DFT results

CaPbZr₂O₆ (space group I4̄2m, No. 121) by MACE-MPA-0 (machine-learned potential) (remark: without LO-TO splitting) => maximum zone-center phonon frequency (no LO-TO splitting) 763 cm^-1
RuPt (space group P-6m2), +1.5% biaxial strain in the (11-20) plane by PET-OMat-S (machine-learned potential) => E_strained − E_unstrained 8.264 meV per atom, average in-plane stress (tensile positive) 6.052 GPa
TlInS₂-III, +1% biaxial strain in the (11-20) plane by MACE-MPA-0 (machine-learned potential) => lowest Γ-point phonon frequency excluding acoustic modes (imaginary reported as negative) 15.84 cm^-1
SbFeO₃ (space group R3c, No. 161), spins alternating (0001) planes by PW91 => maximum atom-resolved spin moment 3.512 μB
Ta3NbN4O4 (space group Cm), -3% biaxial strain in the (100) plane by GLLB-SC => average electron effective mass 0.79 m₀
Si2CGe (space group Pmn21), -1.5% biaxial strain in the (001) plane by PBE => largest C–ligand distance in the first coordination shell 1.992 Å, lattice strain Δd/d0 of the (001) planes 1.193 %
NbW₂MoS₈ (space group Imm2, No. 44), -4.5% uniaxial strain along [001] by GFN1-xTB (tight binding) (remark: doubtful: the average over energy may be far from the value at the Fermi level itself, and can even change the other way) => density of states within about 0.4 eV of the Fermi energy 0.362 states/eV per atom
InGa6AlN8 (space group Cm), -3% uniaxial strain along [100] by GFN1-xTB (tight binding) => volume 13 Å3/atom
Hf₂TiS₆ (space group C2/m, No. 12) by LAK => average electron effective mass 0.81 m₀
Ga5P2As3 (space group R3m) by PET-MAD-S 1.6 (machine-learned potential) => volume 22 Å3/atom
InGa₄ScN₆ (space group Cm, No. 8) by PET-OMAD-S (machine-learned potential) => bulk modulus B0 162 GPa
Ga₄Al₂P₅Sb (space group Cm, No. 8), +0.8% biaxial strain in the (010) plane by HSE06@PBE => calculated minimum vertical band gap 1.290 eV